The (001) face of Bi2BeS4 (space group P21/c) was studied in DFT-r2SCAN, where its surface energy equals 0.37 J/m².
PbZn4SnO4 (space group P1) was studied in r2SCAN+rVV10, where its density equals 6.97 g/cm³, its energy above competing phases equals 117 meV/atom, its cohesive energy equals 3.68 eV/atom and its states at Fermi level equals 0.11 per eV per atom.